{"formula": "Zr2Mg", "sg": "R-3m", "xc": "r²SCAN, intrinsic part, bands filled at 300 K", "SHC for spin along the spin-current direction (r2SCAN) [ħ/e S/cm]": 24, "σSH (r2SCAN) [ħ/e S/cm]": -24}
{"formula": "Ba4BiS2", "sg": "Cmcm", "xc": "r²SCAN, intrinsic part, bands filled at 300 K", "remark": "without its moments", "SHC for spin along the spin-current direction (r2SCAN) [ħ/e S/cm]": 9, "σSH (r2SCAN) [ħ/e S/cm]": 0}
{"formula": "Hf2CuSi2", "sg": "C2/m", "xc": "r²SCAN, intrinsic part, bands filled at 300 K", "SHC for spin along the spin-current direction (r2SCAN) [ħ/e S/cm]": 220, "σSH (r2SCAN) [ħ/e S/cm]": -351}
{"formula": "V3GaC2", "sg": "P63/mmc", "xc": "r²SCAN, intrinsic part, bands filled at 300 K", "SHC for spin along the spin-current direction (r2SCAN) [ħ/e S/cm]": 52, "σSH (r2SCAN) [ħ/e S/cm]": -168}
{"formula": "Sr4Nb5O15", "sg": "C2/m", "xc": "r²SCAN, intrinsic part, bands filled at 300 K", "SHC for spin along the spin-current direction (r2SCAN) [ħ/e S/cm]": 35, "σSH (r2SCAN) [ħ/e S/cm]": -57}
{"formula": "Sc2BiO2", "sg": "I4/mmm", "xc": "r²SCAN, intrinsic part, bands filled at 300 K", "SHC for spin along the spin-current direction (r2SCAN) [ħ/e S/cm]": 76, "σSH (r2SCAN) [ħ/e S/cm]": 101}
{"formula": "epsilon-NbN", "sg": "P6_3/mmc", "xc": "r²SCAN, intrinsic part, bands filled at 300 K", "SHC for spin along the spin-current direction (r2SCAN) [ħ/e S/cm]": 334, "σSH (r2SCAN) [ħ/e S/cm]": -688}
{"formula": "TaSe4", "sg": "P4/mcc", "xc": "r²SCAN, intrinsic part, bands filled at 300 K", "SHC for spin along the spin-current direction (r2SCAN) [ħ/e S/cm]": 57, "σSH (r2SCAN) [ħ/e S/cm]": 29}
{"formula": "PtPbTe", "sg": "P2_13", "xc": "r²SCAN, intrinsic part, bands filled at 300 K", "SHC for spin along the spin-current direction (r2SCAN) [ħ/e S/cm]": 53, "σSH (r2SCAN) [ħ/e S/cm]": 95}
{"formula": "TiSe5", "sg": "Cmcm", "xc": "r²SCAN, intrinsic part, bands filled at 300 K", "SHC for spin along the spin-current direction (r2SCAN) [ħ/e S/cm]": 281, "σSH (r2SCAN) [ħ/e S/cm]": 189}
{"formula": "Ir3Zr7", "sg": "P6_3mc", "xc": "r²SCAN, intrinsic part, bands filled at 300 K", "SHC for spin along the spin-current direction (r2SCAN) [ħ/e S/cm]": 108, "σSH (r2SCAN) [ħ/e S/cm]": -246}
{"formula": "AlZn2Ta", "sg": "P4/mmm", "xc": "r²SCAN, intrinsic part, bands filled at 300 K", "SHC for spin along the spin-current direction (r2SCAN) [ħ/e S/cm]": 54, "σSH (r2SCAN) [ħ/e S/cm]": -299}
{"formula": "NbSrO3", "sg": "Pnma", "xc": "r²SCAN, intrinsic part, bands filled at 300 K", "SHC for spin along the spin-current direction (r2SCAN) [ħ/e S/cm]": 16, "σSH (r2SCAN) [ħ/e S/cm]": -20}
{"formula": "AlBeTa4", "sg": "P4/mcc", "xc": "r²SCAN, intrinsic part, bands filled at 300 K", "SHC for spin along the spin-current direction (r2SCAN) [ħ/e S/cm]": 151, "σSH (r2SCAN) [ħ/e S/cm]": -386}
{"formula": "AgPt", "sg": "P-6m2", "xc": "r²SCAN, intrinsic part, bands filled at 300 K", "SHC for spin along the spin-current direction (r2SCAN) [ħ/e S/cm]": 45, "σSH (r2SCAN) [ħ/e S/cm]": 1063}
{"formula": "Sn4La3", "sg": "Cmcm", "xc": "r²SCAN, intrinsic part, bands filled at 300 K", "SHC for spin along the spin-current direction (r2SCAN) [ħ/e S/cm]": 36, "σSH (r2SCAN) [ħ/e S/cm]": -65}